Calculated properties

Formula	Case	Method	Magnetic moment within the C's atomic spheres (at 3.9 fs) [μB]	Magnetic moment within the C's atomic spheres (at 8.64 fs) [μB]	Magnetic moment within the C's atomic spheres (at 13.6 fs) [μB]	Magnetic moment within the C's atomic spheres (at 18.96 fs) [μB]	Magnetic moment within the C's atomic spheres (at 22.82 fs) [μB]	Magnetic moment within the C's atomic spheres (at 27.75 fs) [μB]
bare WC(0001), ending in W	recoil ejection of C from the surface, 12.58 eV C recoil perpendicular to and away from the surface, site 1.35 Å below the outermost atom, 6 C–W surface bonds, cell area 0.88 nm², 0 K, one run	r²SCAN molecular dynamics	0.00	0.00	0.00	0.00	0.00	0.00